Calculated properties

Within r2SCAN meta-GGA, a silicon atom occupying a carbon lattice site (site 3 of 3) in C3 Cu2 S3 (space group P-1) (16.7% Si) is found to have a N(E) within ~0.4 eV of EF of 0.244 states/eV per atom.